Computed values

UCoSn (P-62m) / DFT-r2SCAN / formation energy -0.21 eV per atom
CeVN2 (Pmmn) / DFT-r2SCAN / formation energy -1.49 eV per atom
TiW2O8 (C2/m) / optB86b-vdW / formation energy -2.47 eV per atom
Föppl-structure lithium peroxide / DFT-r2SCAN / formation energy -1.53 eV per atom [experimental value: formation enthalpy -151.2 kcal/mol, or -1.639 eV/atom (298 K)]